First-principles data

Calculations on an ordered substitutional alloy with Al occupying 1/16 of the Si sites in Si (space group Fd-3m, cubic) (Si15Al (F-43m), uncharged cell, pure shear stress on (111) along [11-2], other stresses zero) with GGA-PBEsol yield a true shear stress (at 21% shear strain) of 5.49 GPa, a true shear stress (at 24.5% shear strain) of 5.67 GPa, a true shear stress (at 28% shear strain) of 5.83 GPa, a true shear stress (at 31.5% shear strain) of 5.74 GPa and a true shear stress (at 35% shear strain) of 5.36 GPa.
With HSE06 ΔSCF on r2SCAN+rVV10 geometries, we obtain for an Al atom (bonded to O and 2 C, and to O of the surface) of intact adsorbed AlMe2(OiPr) on α-cristobalite SiO2(101) with 2.4 OSiMe3 and 2.4 OH per nm² (coverage 0.61 per nm²) (remark: not checked against measurements; one of several forms of this termination) a core-level Al 2p3/2 binding-energy shift (relative to Al bonded to O and 2 C in gaseous AlMe2(OiPr)) of -1.94 eV.